First-principles data

According to r²SCAN on r²SCAN+rVV10 geometries, a surface In atom (bonded to 3 P, and to F of the adsorbate; 0.3 Å below the adsorbate-free surface's top heavy atom) beside the adsorbed product of the step WF6 → WF5* + F* on bare, unpassivated (110) InP (adsorbate coverage of 0.68 per nm²) (remark: the product may have lower forms) has a Bader effective charge of indium in the ground state of 1.21 e and a Bader charge of In with the core hole (hole charge included) of 1.41 e.